| Formula | Case | Method | Remark | Result |
|---|---|---|---|---|
| Si₂H₆(ads) → 2 SiH₃(ads) on Mo(110) with 10.7 preadsorbed F atoms per nm² | simulation cell of 1.12 nm² in the surface plane | rev-vdW-DF2 | this method missed its lab check on clean surfaces' barriers; the layer rearranges into a higher form than its reference, and a lower one may exist; an adsorbed state may be short-lived; the layer has a lower arrangement that the search missed; only an estimate, as no saddle converged; further bonds break past the saddle | Ea of the reverse step, with the products adsorbed apart as the reference 3.28 eV |
| reaction IrF* → Ir* + F* on Ir(211) precovered with 7.3 CO per nm² | simulation cell of 1.09 nm² in the surface plane | optB88-vdW//rev-vdW-DF2 | the same calculation in rev-vdW-DF2 missed its lab check on clean surfaces' barriers; the layer rearranges into a lower form than its reference; the layer has a lower arrangement that the search missed | Ea of the reverse step, with the products adsorbed apart as the reference 0.22 eV |
| dissociation of adsorbed Si₃H₈ into adsorbed SiH₃SiH₂SiH₂ and H on Ni/Si-terminated NiSi(111) at a preadsorbed Si coverage of 2.6 nm⁻² | simulation cell of 1.16 nm² in the surface plane | RPBE//rev-vdW-DF2 | - | Ea of the reverse step, with the products adsorbed apart as the reference 1.61 eV; TS energy vs. gas-phase reactant 1.09 eV |
| the reaction SiH4* → SiH3* + H* on Rh(111) precovered with 7.0 Cl per nm² | 1.01 nm² cell | rev-vdW-DF2 | this method missed its lab check on clean surfaces' barriers; an adsorbed state may be short-lived | Ea of the reverse step, with the products adsorbed apart as the reference 0.16 eV |